Calculations on Nb5Te4(110) (I4/m) on GeSe(100) (Pnma) with r2SCAN+rVV10 yield a shortest nearest-neighbor distance across the interface of 2.94 angstrom and a potential step due to the interface dipole of -0.16 eV. Calculations on YSb(100) (Fm-3m) on SiO2(001) (I-42d) with r2SCAN+rVV10 yield a shortest nearest-neighbor distance across the interface of 2.02 angstrom. Calculations on Ag(111) (Fm-3m) on BiVO4(001) (Pbcn) with r2SCAN+rVV10 yield a shortest nearest-neighbor distance across the interface of 2.36 angstrom and a potential step due to the interface dipole of -0.73 eV. Calculations on P63/mcm Zr5Si3(10-10) on Fd-3m La2Hf2O7(110) with r2SCAN+rVV10 yield a shortest nearest-neighbor distance across the interface of 2.16 angstrom and a potential step due to the interface dipole of 1.48 eV.